With vdW-DF2, we obtain for substitutional Cd on the Mg site (CdMg) in Au$_2$BaCaMg (space group I$\bar{4}$m2) (1 of 5 replaced) a density of states within about 0.4 eV of the Fermi level of 0.622 states/eV per atom.
With mTASK, we obtain for a neutral chromium vacancy defect (Vac(Cr)) in Ta2CrFe (space group Fm-3m) (periodic cell with 32 atoms) a density of states within about 0.4 eV of the Fermi level of 0.352 states/eV per atom.